gas-phase reaction Ru(EtCp)2 + C6H5OH → Ru(OC6H5)(EtCp) + EtCpH, second reactant: a molecular model of a phenolic hydroxyl; surface modeled: an oxidised carbon mask, or a resist; EtCpH: 1-ethylcyclopentadiene by ωB97X-D3(BJ) -> reacting Ru-C bond length in reactant 1 2.16 Å, Mayer's bond order for the reacting ruthenium-carbon bond in the first-listed reactant 2.42, Hirshfeld stockholder charge of the first reactant's ruthenium atom 0.30 e, second reactant's reacting H–O bond length 0.96 Å, Mayer bond order of the second reactant's reacting hydrogen–oxygen bond 0.96
the transition state of the gas-phase ligand exchange Ru(C2H5)Cp(CO)2 + BH3 → RuHCp(CO)2 + BH2CH2CH3, singlet path by ωB97X-D3(BJ) -> d(Ru–C) of the breaking bond 2.70 Å, Mayer bond index of the breaking Ru···C bond 0.21, d(B–H) of the breaking bond 1.24 Å, Mayer bond index of the breaking B···H bond 0.92, Ru-H distance (forming bond) 2.64 Å, Mayer bond index for the forming Ru-H bond 0.05
gas-phase ligand exchange Ru(EtCp)2 + AlH3 → RuH(EtCp) + AlH2(EtCp) by ωB97X-D3(BJ) -> reacting Ru-C bond length in reactant 1 2.16 Å, Mayer's bond order for the reacting ruthenium-carbon bond in the first-listed reactant 2.42, Hirshfeld stockholder charge of the first reactant's ruthenium atom 0.30 e, second reactant's reacting Al–H bond length 1.59 Å, Mayer bond order of the second reactant's reacting aluminum–hydrogen bond 0.95, Hirshfeld partial charge on the Al atom of the second reactant 0.49 e
gaseous RuCpCl⁺, doublet, cation of: chloro(cyclopentadienyl)ruthenium by ωB97X-D3(BJ) -> Ru–C interatomic distance (central atom to ligand) 2.128 Å, Ru–Cl distance 2.152 Å, Cl–Ru–Cg angle (Cg = Cp ring centroid) 180 °
the gas-phase reaction RuCp2 + C6H5OH → Ru(OC6H5)Cp + CpH, second reactant: a molecular model of a phenolic hydroxyl; surface modeled: an oxidised carbon mask, or a resist by ωB97X-D3(BJ) -> reacting Ru-C bond length in reactant 1 2.17 Å, Mayer's bond order for the reacting ruthenium-carbon bond in the first-listed reactant 2.44, Hirshfeld stockholder charge of the first reactant's ruthenium atom 0.30 e, second reactant's reacting H–O bond length 0.96 Å, Mayer bond order of the second reactant's reacting hydrogen–oxygen bond 0.96
transition state of the gas-phase protolysis Ru(EtCp)(dmpd) + N2H4 → Ru(NH2NH)(EtCp) + Hdmpd, singlet path; Hdmpd: 2,4-dimethyl-1,3-pentadiene, dmpd: 2,4-dimethylpentadienyl by ωB97X-D3(BJ) -> d(Ru–C) of the breaking bond 2.12 Å, Mayer bond index of the breaking Ru···C bond 1.99, d(H–N) of the breaking bond 1.41 Å, Mayer bond index of the breaking H···N bond 0.30, Ru-N distance (forming bond) 2.07 Å, Mayer bond index for the forming Ru-N bond 0.66
gaseous Ru(CO)(PF3)⁻, doublet, anion of: carbonyl(trifluorophosphine)ruthenium by ωB97X-D3(BJ) -> Ru–C distance 1.844 Å, Ru–P distance 2.094 Å, angle between the Ru–C and Ru–P bonds 116 °
the transition state of the gas-phase protolysis RuCp2 + N2H4 → Ru(NH2NH)Cp + CpH, singlet path by ωB97X-D3(BJ) -> d(Ru–C) of the breaking bond 2.34 Å, Mayer bond index of the breaking Ru···C bond 0.93, d(H–N) of the breaking bond 1.31 Å, Mayer bond index of the breaking H···N bond 0.36, Ru-N distance (forming bond) 2.06 Å, Mayer bond index for the forming Ru-N bond 0.94
transition state of the gas-phase protolysis Ru(EtCp)2 + HCOOH → Ru(EtCp)(HCOO) + EtCpH, singlet path; EtCpH: 1-ethylcyclopentadiene by ωB97X-D3(BJ) -> d(Ru–C) of the breaking bond 2.19 Å, Mayer bond index of the breaking Ru···C bond 2.09, d(H–O) of the breaking bond 1.86 Å, Mayer bond index of the breaking H···O bond 0.08, Ru-O distance (forming bond) 2.96 Å, Mayer bond index for the forming Ru-O bond 0.16
gas-phase ligand exchange Ru(C2H5)Cp(CO)2 + AlI3 → RuCpI(CO)2 + Al(C2H5)I2 by ωB97X-D3(BJ) -> reacting Ru-C bond length in reactant 1 2.13 Å, Mayer's bond order for the reacting ruthenium-carbon bond in the first-listed reactant 0.91, Hirshfeld stockholder charge of the first reactant's ruthenium atom 0.33 e, second reactant's reacting Al–I bond length 2.43 Å, Mayer bond order of the second reactant's reacting aluminum–iodine bond 1.29, Hirshfeld partial charge on the Al atom of the second reactant 0.35 e
gaseous Ru(chd)⁻, doublet, anion of: (1,3-cyclohexadiene)ruthenium by ωB97X-D3(BJ) -> Ru–C interatomic distance (central atom to ligand) 2.060 Å
transition state of the gas-phase protolysis Ru(C2H5)Cp(CO)2 + CH3OH → Ru(CH3O)Cp(CO)2 + C2H6, on the S = 0 spin surface by ωB97X-D3(BJ) -> d(Ru–C) of the breaking bond 2.36 Å, Mayer bond index of the breaking Ru···C bond 0.47, d(H–O) of the breaking bond 1.37 Å, Mayer bond index of the breaking H···O bond 0.29, Ru-O distance (forming bond) 2.17 Å, Mayer bond index for the forming Ru-O bond 0.39